First-principles data

orthorhombic distrontium silicide [Pnma] | derived from the RPA on formation and cohesion (on PBEsol's orbitals) | E_form(RPA) of the compound, normalized to one Sr atom: -0.63 eV